Computed values

At the r2SCAN+rVV10 level, bis(ethylcyclopentadienyl)ruthenium adsorbed on a full inhibitor layer of acetylacetone (enol) (bound by Hacac → C5H7O2* + ½ H2; 3.3 per nm²), less one molecule per cell, on bare Mo(110) slab (1.54 nm² of surface per supercell) shows a shortest distance from the molecule's H to the surface's Mo of 3.10 Å, a height of the precursor's Ru above the undisturbed layer's top heavy atom of 2.5 Å and a net Bader charge of the adsorbed molecule of -0.01 e.